Computed values

formula, space group, theory, volumetric mass density [g cm⁻³], cohesive energy per atom [eV/atom]
K2CoO2, Cmcm, r2SCAN+rVV10, 3.06, 3.80